Formula & Space group & System & Theory & Remark & Result \\
\hline
Pr$_6$GeN$_4$ & #63 & - & DFT-r2SCAN & - & heat of formation -1.29 eV/atom \\
CuNi$_9$O$_{10}$ & #2 & - & DFT-r2SCAN & - & compression modulus 213 GPa \\
Y2GaSn & P21/m & (10-1) surface & DFT-r2SCAN & on (10−1), O next to Y, H to Ga and Y & dissociation barrier of adsorbed H$_2$O (r2SCAN) 0.43 eV; E$_{ads}$(dissociated H$_2$O, adjacent fragments, r2SCAN) -2.16 eV; E$_{TS}$(H$_2$O dissociation, r²SCAN) -0.452 eV \\
MoAs2O7 & P21/c & - & DD-RSH-CAM with spin-orbit coupling & - & computed bandgap 5.12 eV \\
VNiGe & #62 & (111)-oriented surface & DFT-r2SCAN & - & surface energy 2.10 J/m2 \\
BaLaCuSe$_3$ & #62 & - & r2SCAN+rVV10 & - & heat of formation -1.88 eV/atom \\
antiperovskite Sr$_3$GeO & #62 & - & a search for surface states (r2SCAN) & - & computed extent of unoccupied surface states into the band gap 0.47 eV; computed extent of occupied surface states into the band gap 0.00 eV; computed part of the energy gap E$_g$ taken up by surface states 0.47 eV \\
Zn2Sn2SbAs3 & C2 & neutral Zn vacancy, Zn-rich & r2SCAN+rVV10 & - & defect formation enthalpy ΔH$_f$ 1.76 eV \\
rock salt CeP & - & - & r2SCAN+rVV10 & - & compression modulus 66 GPa \\
C$_2$F$_6$ & #12 & - & r2SCAN+rVV10 & - & depth of the hole polaron level 4.01 eV; hole self-trapping energy 1.401 eV \\
MgCdSn$_2$As$_4$ & #82 & temperature: 300, carriers: holes, doping: 19 & DFT-r2SCAN & - & best-to-worst-axis S²σ ratio at room temperature from AMSET, at the hole concentration that maximises the best-axis S²σ 1.1; figure of merit zT at room temperature and optimal hole doping, using an assumed value of κ$_l$ 0.47; hole deformation potential Ξ$_h$ 1.5 eV; high-frequency dielectric constant used as input to AMSET 11.5 \\
Sr$_9$Sn$_3$O$_2$ & #164 & interstitial chlorine atom & the study of a defect (r2SCAN, against HSE06's band edges) & - & defect formation energy (DFE) with E$_F$ at the center of the band gap, under defect-favoring growth conditions 0.34 eV; interstitial E$_f$ at E$_F$ = E$_g$/2 (elemental chemical potential) -3.99 eV \\
Ag$_8$Mg$_{15}$HgGa$_8$Te$_{32}$ & #82 & - & HSEsol & - & cell volume per atom 31.4 Å3/atom \\
W$_3$Si$_4$ & #139 & - & DFT-r2SCAN & - & compression modulus 247 GPa \\
SrLaCuS$_3$ & #62 & - & DFT-r2SCAN & - & elongation of the equilibrium crystal shape 1.08; equilibrium morphology flatness 1.02; surface area fraction of the dominant form on the equilibrium crystal shape 51 %; area-weighted mean surface energy from the Wulff construction 0.559 J/m2; formation energy of a 5 nm nanoparticle -1.858 eV/atom; ECS sphericity 0.87 \\
ScZrSn & #194 & - & DFT-r2SCAN & the magnetic order is undecided & highest magnetic moment on any atom 0.29 μ_B; magnetisation μ$_{0M}$ 0.11 T; modulus of the electron spin polarization P(E$_F$) 28 %; energy gain of the FM state over the most stable alternative spin configuration 1 meV per magnetic atom \\